{"formula": "Pb3SSe2", "sg": "P-3m1", "xc": "HSE06@PBE", "calculated band gap Eg [eV]": 0.56}